Simulation summary

Within LC-ωPBE-D3(BJ)/SMD//B3LYP-D4 with no outer waters, the aqueous conversion of [Bi(NO3)2(H2O)4]⁺ (distorted dodecahedral, singlet, ligand bound by 4 O) to [Bi(NO3)2(H2O)5]⁺ (dodecahedral, singlet, ligand bound by 3 O) (balanced by liquid water; ligand, in any protonation state: nitrate) (remark: not checked against measurements) is found to have a standard Gibbs free energy change at 25 °C of 9.7 kJ/mol.
Within ωB97M-V/SMD//B3LYP-D4 with no outer waters, the aqueous conversion of [Ti(C5H7O2)2(H2O)2]²⁺ (octahedral, singlet, ligand bound by 4 carbonyl O) to [Ti(C5H7O2)2(H2O)3]²⁺ (capped trigonal prismatic, singlet, ligand bound by 4 carbonyl O) (balanced by liquid water; ligand, in any protonation state: acetylacetonate) (remark: not checked against measurements) is found to have a standard Gibbs free energy change at 25 °C of 17.9 kJ/mol.
the aqueous conversion of [Ce(C6H12NO4)(H2O)4]²⁺ (dodecahedral, doublet, ligand bound by 2 alcohol OH, 1 amine N and 1 carboxyl O, protonated at coordinated alcohol O ×2) to [Ce(C6H12NO4)(H2O)5]²⁺ (capped square antiprismatic, doublet, ligand bound by 2 alcohol OH, 1 amine N and 1 carboxyl O, protonated at coordinated alcohol O ×2) (balanced by liquid water; ligand, in any protonation state: bicinate) was studied in ωB97M-V/SMD//B3LYP-D4 with 12 explicit outer waters and a learned potential's vibrations (remark: not checked against measurements; unsure by about 10 kJ/mol), where its standard Gibbs free energy change at 25 °C equals 4.0 kJ/mol.
the aqueous conversion of [NbO(C3H2O4)(C3H3O4)(H2O)2] (distorted pentagonal bipyramidal, singlet, ligand bound by 4 carboxyl O, protonated at carboxyl O) to [NbO(C3H2O4)(C3H3O4)(H2O)] (octahedral, singlet, ligand bound by 4 carboxyl O, protonated at carboxyl O) (balanced by liquid water; ligand, in any protonation state: malonate) was studied in PBE0-D3(BJ)/SMD//B3LYP-D4 with no outer waters (remark: not checked against measurements), where its standard Gibbs free energy change at 25 °C equals -0.8 kJ/mol.